DFT results

With TASK, we obtain for Au substituting for Si in akimotoite (MgSiO3) (R-3) (1 in 8) a net spin moment of the cell of 0.997 μB and a largest spin moment on one atom of 0.390 μB. With r2SCAN, we obtain for Ge substituting for Ga (site 2 of 4) in Ga8PAs7 (R3) (1 in 16) (remark: doubtful) a net spin moment of the cell of 0.924 μB. Calculations on Bi substituting for Se in KLi2SbSe4 (I-42m) (1 in 16) with PBEsol (remark: doubtful) yield a net spin moment of the cell of 0.333 μB and a largest spin moment on one atom of 0.086 μB. Calculations on Pd substituting for Ni (site 1 of 2) in SrNi4O8 (R-3m) (substitution level 1/8) with r2SCAN yield a net spin moment of the cell of 3.999 μB and a largest spin moment on one atom of 0.873 μB. Calculations on Sr substituting for K in β-KP2SbSe6 (substitution level 1/4) with PBEsol yield a net spin moment of the cell of 1 μB and a largest spin moment on one atom of 0.218 μB. With PBEsol, we obtain for Ni substituting for Ag in AgTaCl6 (R-3) (substitution level 1/4) a net spin moment of the cell of 1.001 μB and a largest spin moment on one atom of 1.147 μB. With r2SCAN, we obtain for vanadium substituting for Sn in SrSnO3 (Imma) (substitution level 1/6) a net spin moment of the cell of 1 μB and a largest spin moment on one atom of 0.857 μB. Calculations on a neutral H vacancy in PbFCl-type CaHCl (P4/nmm) (48-atom cell) with r2SCAN yield a net spin moment of the cell of 1 μB and a largest spin moment on one atom of 0.050 μB. Calculations on neutral interstitial H in CaMnOS (Cmc21) (calculated in a cell of 32 atoms) with BEEF-vdW (remark: not the ground state) yield a net spin moment of the cell of 39 μB and a largest spin moment on one atom of 4.319 μB. Calculations on Er substituting for Sn in Si2GeSn (P-4m2) (1 in 8) with r2SCAN (remark: doubtful) yield a net spin moment of the cell of 3.111 μB and a largest spin moment on one atom of 2.917 μB. Calculations on neutral interstitial H in K2NaCoN6O12 (Fm-3) (calculated in a cell of 44 atoms) with r2SCAN yield a net spin moment of the cell of 1 μB and a largest spin moment on one atom of 0.245 μB. With r2SCAN, we obtain for Ni substituting for Cu in LiCuIn2S4 (I-4) (1 in 4) a net spin moment of the cell of 1 μB and a largest spin moment on one atom of 0.907 μB. Calculations on Hf substituting for Sc (next to 5 Br and 1 Co) in Sc7CoBr12 (R-3) (14.3% Hf) with r2SCAN yield a net spin moment of the cell of 1 μB and a largest spin moment on one atom of 0.543 μB. With PBEsol, we obtain for Al substituting for Cd in Cs2CdNiF6 (Fm-3m) (substitution level 1/4) (remark: not the ground state) a net spin moment of the cell of 7 μB and a largest spin moment on one atom of 1.639 μB. Calculations on a neutral vacant Na site in Rb2NaP (P63/mmc) (calculated in a cell of 32 atoms) with PBEsol yield a net spin moment of the cell of 1 μB and a largest spin moment on one atom of 0.233 μB. Calculations on a neutral In vacancy (site 1 of 2) in In2Al2BAs5 (R3m) (40-atom cell) with PBEsol (remark: doubtful: the moment doesn't fit the electron count, so bands are partly filled on this k-mesh) yield a net spin moment of the cell of 0.557 μB and a largest spin moment on one atom of 0.081 μB. Calculations on Ta substituting for Hf in Ba2HfSe4 (P21/m) (1 in 4) with r2SCAN yield a net spin moment of the cell of 1 μB and a largest spin moment on one atom of 0.503 μB. With HSE06, we obtain for a neutral native Bi interstitial in BaLaFeBiO6 (Cm) (calculated in a cell of 30 atoms) a net spin moment of the cell of 13 μB and a largest spin moment on one atom of 3.982 μB. With PBEsol, we obtain for a neutral vacant Rb site in ordered RbMg0.5Cd0.5F3 (Fm-3m) (calculated in a cell of 30 atoms) a net spin moment of the cell of 1 μB and a largest spin moment on one atom of 0.072 μB. With rVV10, we obtain for a neutral vacant I site (site 3 of 3) in ordered MgBr0.5I1.5 (Pm) (calculated in a cell of 24 atoms) a net spin moment of the cell of 1 μB and a largest spin moment on one atom of 0.091 μB. Calculations on Bi substituting for Te in VPt2Se4Te2 (C2/m) (substitution level 1/6) with HSEsol yield a net spin moment of the cell of 4.811 μB and a largest spin moment on one atom of 1.893 μB. Calculations on Zn substituting for Li in LiMgH3 (R-3) (substitution level 1/8) with PBEsol (remark: doubtful) yield a net spin moment of the cell of 0.349 μB and a largest spin moment on one atom of 0.069 μB. With r²SCAN+D3(BJ), we obtain for a neutral Sn vacancy (4-fold site) in Sn2Ge3SiN8 (R3m) (28-atom cell) a net spin moment of the cell of 4 μB and a largest spin moment on one atom of 0.688 μB. With PBEsol, we obtain for Sc substituting for vanadium in MgV2O6 (C2/m) (substitution level 1/6) (remark: doubtful: the run may have ended in a false, metastable or unconverged electronic or spin state) a net spin moment of the cell of 2 μB and a largest spin moment on one atom of 0.924 μB.